First-principles data

When zinc-blende InP (F-43m) (+1.8% shear strain between [001] and [110]) is calculated with HSEsol, the calculated Eg (direct) is 1.390 eV, the strain-induced change in total energy is 1.230 meV per atom and the shear stress τ is 0.873 GPa. Experiment gives unstrained InP (zinc blende, F-43m) a band gap of 1.34 eV (300 K).

When LiCa2NS (P4/mmm, no. 123) is calculated with HSEsol, the calculated Eg (direct) is 2.029 eV.

When MgSeO4 (Cmcm) is calculated with DFT-HSE06, the calculated Eg (direct) is 5.315 eV.

We ran r²SCAN50 on ZrSn2S4Se2 (Cm, no. 8) (+0.75% biaxial strain in the (010) plane) and found that its calculated Eg (direct) is 4.088 eV.

When Rb2CaMgAs2 (P-4m2, no. 115) is calculated with TPSSh, the calculated Eg (direct) is 1.926 eV.

When K2H2S (C2/c, no. 15) is calculated with GW (G0W0 from r²SCAN), the calculated Eg (direct) is 6.247 eV.

When B3As2Sb (P3m1, no. 156) (-1.5% biaxial strain in the (10-10) plane) is calculated with DFT-HSE06, the calculated Eg (direct) is 2.213 eV.

When SrYAgSSe2 (Cmcm) is calculated with DD-RSH-CAM, the calculated Eg (direct) is 3.112 eV.